{"compound": "SrRh2B2N", "space_group": "I4/mmm", "system": "neutral B vacancy, 30-atom cell", "method": "GGA-PBEsol", "DOS near E_F (about ±0.4 eV) [states/eV per atom]": 0.499}
{"compound": "trigonal Nb3V2CN4", "space_group": "P3m1", "system": "neutral niobium monovacancy (site 3 of 3), 40-atom supercell", "method": "GGA-PBEsol", "DOS near E_F (about ±0.4 eV) [states/eV per atom]": 0.358}
{"compound": "cubic WIr3", "space_group": "Pm-3m", "system": "tungsten-site tantalum, sublattice concentration 1/8", "method": "WC", "DOS near E_F (about ±0.4 eV) [states/eV per atom]": 0.699}
{"compound": "orthorhombic Hf3ZnO", "space_group": "Cmcm", "system": "zinc-site nickel, sublattice concentration 1/6", "method": "MVS", "DOS near E_F (about ±0.4 eV) [states/eV per atom]": 0.517}
{"compound": "tetragonal CaHfIr", "space_group": "P4/nmm", "system": "hafnium-site niobium, sublattice concentration 1/8", "method": "HSE", "DOS near E_F (about ±0.4 eV) [states/eV per atom]": 0.732}
{"compound": "tetragonal V7Sn", "space_group": "I4/mmm", "method": "GGA-PBEsol", "DOS near E_F (about ±0.4 eV) [states/eV per atom]": 1.204}
{"compound": "orthorhombic Ti2Ru3Ir3Al4", "space_group": "Imm2", "method": "SCAN", "DOS near E_F (about ±0.4 eV) [states/eV per atom]": 0.251}
{"compound": "rhombohedral La6ZrO12", "space_group": "R-3", "system": "neutral native oxygen interstitial, 38-atom supercell", "method": "r²SCAN", "DOS near E_F (about ±0.4 eV) [states/eV per atom]": 0.918}